Simulation summary

formula, symmetry, case, method, result, experiment
NbWS2Se2, Pm, "As at the Se position (site 4 of 4), 12.5% As doping", GFN1-xTB (tight binding), density of states within about 0.4 eV of the Fermi level 0.573 states/eV per atom, -
B20 rhenium monosilicide, -, -, DFT-r2SCAN, density of states within about 0.4 eV of the Fermi level 0.585 states/eV per atom, -
CoFe, P3m1, -, DFT-PBEsol, density of states within about 0.4 eV of the Fermi level 1.412 states/eV per atom; spin polarisation near the Fermi level -9.16 %; largest spin moment on one atom 2.177 μB, "CoFe (Pm-3m): ordered moment 2.9 μB (for Fe, ordered alloy, neutron diffraction and magnetometer)"
ordered W0.5Mo0.5Ru3, P-6m2, "Ag at the Ru position (site 1 of 2), 8.33% Ag doping", DFT-PBEsol, density of states within about 0.4 eV of the Fermi level 0.825 states/eV per atom, -
Mn2PtNi5, P4/mmm, -, r²SCAN+rVV10, density of states within about 0.4 eV of the Fermi level 0.585 states/eV per atom; spin polarisation near the Fermi level -21.04 %; largest spin moment on one atom 3.571 μB, -
LaAu, Cmcm, "neutral interstitial B, (001)-oriented, in-plane biaxial strain of -0.5%, supercell size 24 atoms", DFT-r2SCAN, density of states within about 0.4 eV of the Fermi level 0.752 states/eV per atom, -
Pa (protactinium), Fm-3m, "substitutional Hf dopant, 1 in every 27 substituted", DFT-r2SCAN, density of states within about 0.4 eV of the Fermi level 1.679 states/eV per atom, -
NaLiSn4As4, P-1, "Sb at the Sn position (site 1 of 2), 1 in every 12 substituted", DFT-PBE, density of states within about 0.4 eV of the Fermi level 0.253 states/eV per atom, -